Simulation summary

Al substituting for W at the coincidence interface of tetragonal WSi2(110) with Ti-terminated TiN(111), substituting on the most open W site, one solute atom per 0.71 nm², matched at 4:9 surface cells, rotated by 0.2°, TiN strained by 1.2% and 0.4%; r2SCAN (remark: not checked against measurements; an idealized interface, with no sites tried inside the TiN); segregation energy relative to a substitutional site in bulk WSi2 (negative = favorable segregation) -2.24 eV
Ni_Si at the (112)[1-10] symmetric tilt grain boundary in C11b WSi2, one solute atom per 0.82 nm²; r2SCAN (remark: not checked against measurements; the solute relaxes over 1 Å off that site); minimum segregation energy over all sites, relative to a substitutional site in bulk WSi2 (negative if bound) -0.95 eV
aluminum substituted on an W site at the coincidence interface of tetragonal WSi2(110) with Si-terminated 3C-polytype SiC(111), substituting on the most compressed W site, one solute atom per 0.71 nm², matched at 4:9 surface cells, rotated by 0.2°, SiC strained by -1.7% and -2.5%; r2SCAN (remark: not checked against measurements; an idealized interface, with no sites tried inside the SiC); segregation energy relative to a substitutional site in bulk WSi2 (negative = favorable segregation) -0.98 eV